HSE06 on r2SCAN+rVV10 geometries gives an isolated slab with 6 metal-atom layers built from bulk P42/nmc HfO$_2$ in the (001) orientation (indexed on a 3.6 × 3.6 × 5.2 Å cell, with 2 HF taken up on each face per 25 Å² cell) (remark: not checked against measurements; it may have no barrier to the lower form; only metastable) a surface energy (mean of both faces, relative to the crystal and free HF at 0 K) of -0.45 J/m2, an energy relative to the bulk monoclinic (P21/c) phase and free HF at 0 K of 35.0 meV per cation and an energy change from the bare film (per HF taken up, negative if favorable) of -1.414 eV.
HSE06 on r2SCAN+rVV10 geometries predicts that a free-standing Hf$_{0.5}$Zr$_{0.5}$O$_2$ slab (parent phase: polar orthorhombic Pca21, orientation: (001), cation layers: 6) (polar axis c, Hf and Zr in alternate planes, with 1 × (O replaced by N on the positive face and O replaced by F on the negative face) per 26 Å² cell) (remark: not checked against measurements) has a surface energy (mean of both faces, relative to the crystal and free HF and NH3 and H2O at 0 K) of 2.12 J/m2, an energy relative to the bulk monoclinic (P21/c) phase and free HF and NH3 and H2O at 0 K of 650.3 meV per cation, an energy of the crystal that it was cut from relative to the bulk monoclinic (P21/c) phase of 67.1 meV per cation and a vacuum level at the polarization's positive face minus that at its negative face of 0.56 eV.
one-shot HSE06 on r2SCAN+rVV10 orbitals and geometries gives a free-standing ZrO$_2$ slab (parent phase: polar orthorhombic Pca21, orientation: (111), cation layers: 8) (polar axis c, with 4 H2O taken up on each face and 1 × (H⁺ taken off on the positive face and H⁺ added on the negative face) per 46 Å² cell) (remark: not checked against measurements) a surface energy (mean of both faces, relative to the crystal and free H2O at 0 K) of -0.18 J/m2, an energy relative to the bulk monoclinic (P21/c) phase and free H2O at 0 K of 30.5 meV per cation, an energy of the crystal that it was cut from relative to the bulk monoclinic (P21/c) phase of 62.4 meV per cation and an energy change from the bare film (per cell, taking up H2O, negative if favorable) of -8.562 eV.